| Crystal | Case | Method | Energy of the highest occupied state referenced to the atom-side vacuum level [eV] | Bottom empty electronic level, measured from the vacuum level on the side where the atom sits [eV] |
|---|---|---|---|---|
| lone yttrium adatom on suspended monolayer 1H-WS2 with one oxygen dopant replacing an S atom of the upper face | deposited from above, final relaxed position, 81 atoms in the periodic sheet | r²SCAN+rVV10 | -3.75 | -3.45 |